DFT results

chalcopyrite Ga0.5Al0.5As by r²SCAN → net magnetic moment 0.0 μB per atom